Task: estimate the PBEsol result for a neutral germanium interstitial in trigonal RbGeVCl6 (P312, trigonal) (27-atom cell) (remark: doubtful).
Answer: calculated widest band gap in the vicinity of the Fermi level 1.445 eV

Q: What does rev-vdW-DF2 give for a sheet of monoclinic Hf2TiSe4Te2 (Cm, monoclinic) (2 layers)?
A: The calculated energy band gap is 0.00 eV.

Q: What does r2SCAN+D3(BJ) give for monoclinic InRhBr6 (C2, monoclinic) (remark: doubtful)?
A: The hole effective mass mh* harmonically averaged over directions is 1.902 m0.

Task: estimate the PBEsol result for monoclinic YScIn2N4 (P21/m, monoclinic).
Answer: E_form -0.86 eV atom⁻¹

Q: What does HSEsol give for the (11-20) surface of rhombohedral CuAlSe2 (R3m, rhombohedral) (9.9 Å film) (remark: doubtful: this k-mesh is coarse for a metal)?
A: The E_vac − E_VBM is 5.67 eV.

Q: What does r2SCAN+D3(BJ)-ATM give for the (11-20) surface of corundum-type V2O3 (R-3c) (4.8 Å film) (remark: doubtful: it includes the strain energy of another functional's geometry)?
A: The surface formation energy is 1.68 J/m^2.

Task: estimate the r2SCAN result for W2MoCrN4 (P-62m) (remark: doubtful).
Answer: net spin moment 0.19 μ_B/atom

Task: estimate the HSE12 result for the (10-10) surface of hexagonal HfCuZn (P-62m, hexagonal) (5.8 Å film).
Answer: calculated energy band gap 0.00 eV

Task: estimate the r2SCAN+D3(BJ) result for the (11-20) surface of hexagonal V4ZnAlC2 (P-6m2, hexagonal) (4.3 Å film).
Answer: work function 4.12 eV

Q: What does HISS give for a sheet of orthorhombic ordered GeS0.5Te0.5 (Pmc21, orthorhombic) (2 layers) (remark: doubtful)?
A: The E_vac − E_VBM is 4.61 eV.

Q: What does PBEsol give for monoclinic FeHgO (C2/m, monoclinic)?
A: The length of lattice vector a is 8.821 Å, the lattice parameter b is 3.588 Å, the length of lattice vector c is 6.154 Å, the volumetric mass density is 9.542 g cm⁻³, the mean nearest-neighbour distance is 2.105 Å and the angle between the a and c axes of the conventional cell is 103.2 degrees.

Q: What does PBEsol give for a (100) film of HfZrCoAs (about 10 Å thick (on the ordered crystal's own axes))?
A: The work function is 4.07 eV.

Q: What does PBEsol give for the (101) surface of tetragonal Zr4RuRh (P4/mmm, tetragonal) (12.5 Å film)?
A: The surface formation energy is 2.12 J/m^2.

Q: What does r2SCAN give for a substitutional zirconium impurity at the scandium site in cubic Sc2IrCu (Fm-3m, cubic) (1 in 16)?
A: The energy of substitution is 0.29 eV.

Task: estimate the HLE17 result for orthorhombic CaMgFe6O10 (Amm2, orthorhombic).
Answer: net spin moment 1.56 μ_B/atom

Q: What does HSE06 give for monoclinic ordered In0.25Al0.125Ga0.625P0.75Sb0.25 (Pm, monoclinic)?
A: The calculated energy band gap is 0.40 eV.

Task: estimate the PBEsol result for Ta12Sn3Au (Fm-3).
Answer: DOS within ~0.4 eV of EF 1.056 states/eV per atom, Hill shear modulus 49.78 GPa, aggregate Young's modulus Y (VRH) 137.8 GPa, frequency of the highest optical mode at Γ in the computed cell 202.0 1/cm, ΔH_mix relative to Ta3Sn (Pm-3n) and Ta3Au (Pm-3n) 19.92 meV atom⁻¹ and ν_VRH 0.384

Task: estimate the rVV10 result for monoclinic Cs2BaCd2O4 (C2/m, monoclinic) (remark: doubtful: it includes the strain energy of another functional's geometry).
Answer: E_form -1.62 eV atom⁻¹

Q: What does SevenNet-l3i5 (machine-learned potential) give for orthorhombic Ni2PtAg5 (Cmmm, orthorhombic)?
A: The E_form is 0.16 eV atom⁻¹.

Task: estimate the r2SCAN result for a substitutional niobium impurity at the tantalum site in a sheet of TaSe2 (1 in 12) (remark: doubtful: a reported test of magnetic order or of stability may not show what is said of it).
Answer: energy of substitution -0.41 eV

Q: What does SOGGA give for trigonal Pt2AgS3 (P-3m1, trigonal)?
A: The incompressibility is 80 GPa.

Q: What does PBEsol give for a neutral Cu-on-Zr antisite (8-fold site) in Zr4RhCu3 (R-3m) (32-atom cell, from the pure elements)?
A: The defect formation enthalpy ΔHf is 0.92 eV.

Q: What does r2SCAN give for a neutral missing yttrium atom in monoclinic Mg8YZn4 (C2/m, monoclinic) (52-atom cell)?
A: The DOS within ~0.4 eV of EF is 0.341 states/eV per atom.

Task: estimate the r2SCAN+SOC result for the (11-20) surface of hexagonal TaMo2CN2 (P-6m2, hexagonal) (8.7 Å film) (remark: doubtful: it includes the strain energy of another functional's geometry).
Answer: surface formation energy 3.05 J/m^2

Task: estimate the PET-OMat-S (machine-learned potential) result for rhombohedral LaAgAl4Ge2 (R-3m, rhombohedral).
Answer: incompressibility 72 GPa

Task: estimate the LDA result for the (010) surface of orthorhombic Y2Ni2Sn (Immm, orthorhombic) (8.3 Å film).
Answer: DOS within ~0.2 eV of EF 0.843 states/eV per atom

Q: What does r2SCAN+D4+SOC give for a substitutional aluminum impurity at the zinc site in hexagonal La6ZnBi2 (P-62m, hexagonal) (16.7% Al) (remark: doubtful: the cells may differ in a second way, such as a distortion that only some of them made, so their differences needn't come from the stated change)?
A: The DOS within ~0.4 eV of EF is 1.093 states/eV per atom.

Q: What does r2SCAN give for Nb4CoNi5Al2 (Amm2)?
A: The DOS within ~0.4 eV of EF is 1.173 states/eV per atom.

Q: What does HSE06 give for tetragonal Mn2Ga3 (P4/m, tetragonal) (remark: doubtful: it includes the strain energy of another functional's geometry)?
A: The E_form is -0.03 eV atom⁻¹.

Task: estimate the MACE-MPA-0 (machine-learned potential) result for tetragonal Ti2NbSb (P4/mmm, tetragonal) (remark: without LO-TO splitting).
Answer: highest optical phonon frequency at Γ 197 1/cm

Q: What does LDA give for cubic W3Cr (Fm-3m, cubic)?
A: The DOS within ~0.4 eV of EF is 0.644 states/eV per atom.

Task: estimate the r2SCAN result for a neutral missing lanthanum atom in monoclinic SrLaAgSe3 (C2/m, monoclinic) (36-atom cell).
Answer: calculated widest band gap in the vicinity of the Fermi level 1.141 eV and calculated electronic gap between occupied and empty levels 0.000 eV